Calculated properties

Calculations on the gas-phase protolysis Rh(CH2CHCHCH2)Cp + HBr → Rh(CH2CHCHCH2)Br + CpH with ωB97X-D3(BJ) yield a singlet TS entropy relative to isolated reactants (T = 298 K, p = 1 bar) of -150.7 J/(mol K) and a ΔZPVE from the separated reactants to the singlet TS of 5.6 kJ/mol.
With rev-vdW-DF2//r2SCAN+rVV10, we obtain for the reaction F* + H* → HF (ligand's removal by adsorbed hydrogen; following HF → F* + H*) on bare W(110) (1.13 nm² cell) (remark: not checked against measurements) a reaction energy to the separated products of 1.89 eV, an energy change of reaction up to the adsorbed products of 1.59 eV and an energy of desorption of the gaseous product of 0.30 eV.
With RPBE on r2SCAN geometries, we obtain for the Ga_Si defect in RuSi in Pm-3m (rich limits from the elemental reference phases or the onset of spontaneous vacancy formation, neglecting secondary compound phases) (remark: not checked against measurements; may not be converged with the cell's size) a dissolution energy of Ga from bulk Ga (Ru-rich) of -0.18 eV and a dissolution energy of Ga from bulk Ga (Si-rich) of 0.29 eV.
Calculations on an O atom (bonded to 1 In and 2 Ga; 3.68 Å from the defect) at an O vacancy holding two H (charge +2; as one H on metal and a hydroxyl; the missing O was bonded to 3 Ga; nearest metals Ga at 1.8 Å, Ga at 2.1 Å, Ga at 2.1 Å, Ga at 3.1 Å and Ga at 3.6 Å) in amorphous indium-gallium oxide (1:5 In:Ga) with LAK on r2SCAN geometries (remark: such values missed their lab check; a learned potential made the glass) yield a ¹⁷O quadrupole coupling constant (C_Q) of 5.03 MHz.
With LAK on r2SCAN geometries, we obtain for a Ga atom (bonded to 5 O; 3.90 Å from the defect) at interstitial H (charge -1; as H on metal; nearest metals In at 1.8 Å, Ga at 1.9 Å, Ga at 2.6 Å, In at 2.7 Å and Ga at 3.2 Å) in amorphous indium-gallium oxide (1:2 In:Ga) (remark: such values missed their lab check; a learned potential made the glass; usually not the lowest form at this charge) a ⁷¹Ga QCC (C_Q) of -24.0 MHz.
With r2SCAN, we obtain for AlSb (F-43m) at 6.25% Be occupancy of the Al site (1.1×10²¹ Be atoms per cm³) (periodically arranged neutral impurities, cell dimensions from r2SCAN+rVV10 for the undoped crystal, no spin-orbit interaction) (remark: not checked against measurements) an undoped-host L-valley offset EL − Ec of 0.229 eV, a doping shift ΔEL − ΔEc of the CB valley at L relative to the band edge of -0.006 eV, an energy of the Γ valley above the CBM (undoped) of 0.626 eV and a change in Γ-valley energy upon doping, measured from the conduction band edge of -0.018 eV.
Calculations on gaseous FeO (name: iron monoxide) with G0W0@ωB97X-D3(BJ)//ωB97X-D3(BJ) (remark: not checked against measurements) yield a binding energy of occupied level 1, counted from the highest, with levels of like energy grouped of 8.5 eV, a binding energy of occupied level 2, counted from the highest, with levels of like energy grouped of 9.1 eV, a binding energy of occupied level 3, counted from the highest, with levels of like energy grouped of 9.1 eV, a binding energy of occupied level 4, counted from the highest, with levels of like energy grouped of 10.1 eV, a binding energy of occupied level 5, counted from the highest, with levels of like energy grouped of 10.8 eV and a binding energy of occupied level 6, counted from the highest, with levels of like energy grouped of 11.1 eV.
With HSE06 at r2SCAN's lattice, we obtain for the (B_Si–H_i) defect complex in 3C-SiC (3C structure, 0 charge state, C3v site symmetry) a hydrogen–carbon bond distance in the defect center of 1.085 angstrom and a boron–hydrogen bond distance in the defect center of 1.571 angstrom.